Crystal; System; Functional; Remark; ΔE_B(O 1s, initial state) with respect to the pristine-film O average [eV]; Initial-state O 1s core-level binding energy shift relative to the same atom in the defect-free structure [eV]
amorphous InGaZnO4 (cooled at 3 K/ps); "O atom (bonded to 2 In, 1 Ga and 1 Zn; 3.69 Å from the defect) at an O vacancy (charge +2; the missing O was bonded to 3 In; nearest metals In at 1.9 Å, In at 2.3 Å, In at 2.3 Å, Ga at 3.0 Å and Ga at 3.5 Å)"; r²SCAN; "not checked against measurements; a learned potential made the glass; without the cell's charged background, about 0.2 eV higher per unit of positive charge; with the core hole its sign may differ"; -0.14; -0.32